First-principles data

Formula  Symmetry  Case  Method  Remark  ΔE$_{f}$ [eV]
La$_{6}$BiSb$_{3}$Te$_{2}$  P$\bar{1}$  neutral Te vacancy, 36-atom supercell, referenced to the pure elements  r2SCAN meta-GGA  -  4.7
SnZnSe$_{2}$  Pmmn  neutral O in an interstitial position, 32-atom supercell, referenced to the pure elements  MACE-MPA-0 (machine-learned potential)  -  -0.9
Sc$_{3}$Al$_{3}$WO$_{12}$  R3  neutral Al vacancy, 38-atom supercell, referenced to the pure elements  r2SCAN meta-GGA  -  10.3
NbW$_{4}$MoC$_{6}$  P$\bar{6}$m2  neutral W vacancy (site 2 of 2), 48-atom supercell, referenced to the pure elements  PET-MAD-S 1.6 (machine-learned potential)  -  5.9
BaAu$_{11}$Zn  P$\bar{1}$  neutral Au vacancy (next to 11 Au, 1 Ba and 1 Zn), 26-atom supercell, referenced to the pure elements  PET-OMAD-S (machine-learned potential)  -  0.4
TiTaIr$_{2}$Co$_{4}$  Pmm2  neutral Co vacancy (site 2 of 4), 32-atom supercell, referenced to the pure elements  mBEEF  doubtful: it includes the strain energy of another functional's geometry  1.1
BaSrAl$_{4}$  F$\bar{4}$3m  neutral Ba vacancy, 24-atom supercell, referenced to the pure elements  DFT (PBEsol)  -  2.1
ZrNi3Ge2Si2  Pm  neutral Ni-on-Zr antisite, 32-atom cell, from the pure elements  DFT-LDA  doubtful: it includes the strain energy of another functional's geometry  1.8
PbCd$_{7}$S$_{8}$  Amm2  neutral Cd vacancy (site 3 of 4), 32-atom supercell, referenced to the pure elements  PBEsol+D3(BJ)  doubtful: it includes the strain energy of another functional's geometry  2.9
Mo3S3I  R-3  neutral I vacancy, 28-atom cell, from the pure elements  MACE-MPA-0 (machine-learned potential)  -  2.1
Rb$_{2}$OsF$_{2}$Cl$_{4}$  C2/m  neutral Rb vacancy, 36-atom supercell, referenced to the pure elements  r2SCAN meta-GGA  -  4.1
Na$_{2}$BeGeAs$_{2}$  P3m1  neutral antisite Ge on the As sublattice (next to 3 Ge), 54-atom supercell, referenced to the pure elements  AM05  doubtful: it includes the strain energy of another functional's geometry  1.1
La$_{3}$Si$_{2}$N$_{3}$O$_{4}$  I$\bar{4}$m2  neutral N vacancy (site 1 of 2), 48-atom supercell, referenced to the pure elements  PET-OMAD-S (machine-learned potential)  -  0.6
Fe$_{2}$RhPd  P4/mmm  neutral Pd vacancy, 32-atom supercell, referenced to the pure elements  HSE06 hybrid DFT  doubtful: it includes the strain energy of another functional's geometry  2.2
scheelite-type calcium selenate  -  neutral O vacancy, 24-atom supercell, referenced to the pure elements  DFT (PBEsol)  -  1.1
Ba$_{2}$AuSi  R3m  neutral Ba vacancy (site 2 of 2), 28-atom supercell, referenced to the pure elements  PET-MAD-S 1.6 (machine-learned potential)  -  2.2
Mg$_{3}$Al$_{13}$  Amm2  neutral Al vacancy (site 7 of 7), 32-atom cell, Mg-rich growth conditions  AM05  doubtful: it includes the strain energy of another functional's geometry  1.1
Au$_{3}$Ag$_{7}$Sn  P3m1  neutral native Sn interstitial, 33-atom supercell, referenced to the pure elements  r2SCAN meta-GGA  doubtful: the cells may differ in a second way, such as a distortion that only some of them made, so their differences needn't come from the stated change  -0.5
Rh3Zn  I4/mmm  neutral Zn vacancy, 32-atom cell, Zn-rich  r²SCAN+D3(BJ)-ATM  -  2.6
Ca$_{2}$AgZn$_{4}$Ge$_{3}$  P$\bar{4}$m2  neutral Ca vacancy, 30-atom supercell, referenced to the pure elements  HSE06 hybrid DFT  doubtful: it includes the strain energy of another functional's geometry  2.8
Sc4AuAg2In  R-3m  neutral Au vacancy, 32-atom cell, from the pure elements  PET-MAD-S 1.6 (machine-learned potential)  -  2.7
In$_{3}$Ga$_{2}$Al$_{2}$As$_{7}$  I$\bar{4}$m2  neutral antisite Al on the Ga sublattice, 28-atom supercell, referenced to the pure elements  HSE06 hybrid DFT  doubtful: it includes the strain energy of another functional's geometry  -0.3
La$_{6}$CO$_{5}$  C2/m  neutral native O interstitial, 36-atom supercell, referenced to the pure elements  optB88-vdW  doubtful: it includes the strain energy of another functional's geometry  -4.0
Ge$_{2}$Sb$_{4}$SeTe$_{7}$  Pm  neutral Te vacancy (site 6 of 7), 28-atom supercell, referenced to the pure elements  DFT-LDA  doubtful: it includes the strain energy of another functional's geometry  2.0